Simulation summary

| compound | space group | case | functional | near-Fermi-level density of states (DOS, window half-width ≈ 0.2 eV) [states/eV per atom] |
|---|---|---|---|---|
| delta′-niobium nitride(11-20) | P63/mmc | 8.9 Å thick | PBE | 0.411 |